Simulation summary

| Compound | Symmetry | Theory | Remark | Total magnetic moment per atom [Bohr magnetons per atom] | lab value |
|---|---|---|---|---|---|
| hexagonal AuCdGa | P-62m, No. 189 | r2SCAN meta-GGA | - | 0.0 | - |
| hexagonal Zr6SnBAs | P-6, No. 174 | r2SCAN meta-GGA | - | 0.0 | - |
| cryolite-type Na3LuF6 | P21/c, No. 14 | r2SCAN meta-GGA | - | 0.0 | - |
| Heusler Ni2MnSn | - | r2SCAN meta-GGA | - | 1.1 | saturation moment per atom 0.995 μB (L2_1 Heusler) |
| tetragonal KBaRuO4 | P4/nmm, No. 129 | r2SCAN meta-GGA | - | 0.0 | - |
| cubic Mg4Pt3H6 | Im-3m, No. 229 | r2SCAN meta-GGA | - | 0.0 | - |
| monoclinic YH2S2I | P21/m, No. 11 | r²SCAN+D4 | - | 0.0 | - |
| monoclinic Na3OsO6 | P21, No. 4 | r2SCAN meta-GGA | the magnetic order is undecided | 0.1 | - |
| TlTaO4 | I41/a | HSE06+D3 | - | 0.0 | - |
| tetragonal NaRu4O8 | I4/m, No. 87 | r2SCAN meta-GGA | - | 0.0 | - |
| triclinic Rb2TiSb2S6 | P-1, No. 2 | r²SCAN+rVV10 | - | 0.0 | - |
| orthorhombic Rb2ZrSe3 | Cmcm, No. 63 | DFT (PBE) | - | 0.0 | - |
| AlAsO4 | I41md | DFT (PBE) | - | 0.0 | - |
| orthorhombic ScNiSi | Pnma, No. 62 | r2SCAN meta-GGA | - | 0.0 | - |
| Sr2ScOsO6 | I4/m | DFT (PBE) | - | 0.0 | - |
| monoclinic Sc2Te4O11 | C2/c, No. 15 | r2SCAN meta-GGA | - | 0.0 | - |